DFT results

Within transition-state theory on optB88-vdW//r²SCAN+rVV10, MoF6 adsorbed on a full inhibitor layer of acetic acid (bound by AcOH → C2H3O2* + ½ H2; 7.4 per nm²) on bare tungsten(110) (cell footprint 1.48 nm², gas pressure set to 10 Pa) (remark: not checked against measurements; each molecule is taken to wait as the bound ion; the adsorbed precursor is ionized, so this holds only at about one per cell; with estimated vibrations) is found to have a log10 of the equilibrium site occupancy (fraction of sites) by the intact molecule at 400 °C, neglecting reactions of -0.3.
HfI4 adsorbed on a full inhibitor layer of bis(dimethylamino)dimethylsilane (bound by SiMe2(NMe2)2 + H* → SiC4H12N* + C2H7N; 1.7 per nm²) on amorphous HfO$_2$ surface bearing 6.7 OH groups per nm² (cell footprint 1.19 nm², gas pressure set to 10 Pa) was studied in transition-state theory on optB88-vdW//r²SCAN+rVV10 (remark: not checked against measurements; one patch of a glass that a learned potential made; with estimated vibrations), where its log10 of the equilibrium site occupancy (fraction of sites) by the intact molecule at 250 °C, neglecting reactions equals -7.4.